rhombohedral Ba₃Ru₂OsO₉ [R3̄m] by r2SCAN meta-GGA -> field gradient Vzz (Ru) 1.68 ×10²¹ V/m², field gradient's asymmetry (Ru) 0.00, quadrupole coupling size (Ru) 18.7 MHz, highest NQR line (Ru) 5.62 MHz